Computed values

Calculations on SnGeCSi2 (Cm) with MACE-MPA-0 (machine-learned potential) (remark: doubtful: the cell and its end members may not have kept one structure) yield a ΔE_mix vs. Cm SnGe₂Si₂ and Cm SnC₂Si₂ of 50.76 meV per atom.